Simulation summary

## Mo5Hf (space group Cmmm)
HSE06 results
E_form: -0.03 eV/atom